First-principles data

Crystal  Symmetry  System  Method  Remark  Result
HfTiZr2Co2Si4  C222  -  r2SCAN  -  volume 16.0 Å³ per atom
Hf2Ta6SiGe3  C2  -  r2SCAN  -  density 13.69 g/cm³; mean distance to the nearest neighbour 2.641 Å; lattice constant a 8.936 Å; lattice constant b 8.838 Å; lattice constant c 5.187 Å; β of the conventional cell 90.04 °
orthorhombic CrSbSe3  Pnma  Ni on the Cr site (Ni_{Cr}), on 1 of 8 sublattice sites  r2SCAN+rVV10  doubtful: it includes the strain energy of another functional's geometry  substitution energy 1.72 eV
orthorhombic CuScCaSe3  Cmcm  Pt on the Cu site (Pt_{Cu}), on 1 of 6 sublattice sites  r2SCAN  -  lattice constant a 3.877 Å; lattice constant b 13.14 Å; lattice constant c 10.18 Å; mean distance from the doped site to its 4 nearest neighbours 2.537 Å; change in volume per atom 0.220 %